Computed values

[r²SCAN+rVV10, Reuss's bound, as under hydrostatic pressure] CuAs2O4 (space group P42/mbc): compression modulus = 40 GPa
[r²SCAN with independent particles and r²SCAN's gap] antifluorite Mg2Sn (space group Fm-3m), on the r2SCAN structure: electronic dielectric constant = 15.6 [measured: electronic permittivity 15.5]